DFT results

r2SCAN+rVV10 predicts that hexagonal Hf₆HgBiPb (P6̄) (remark: doubtful) has an energy of mixing from Hf6HgBi2 and Hf6HgPb2 in the P-62m structure of -1.447 meV/atom.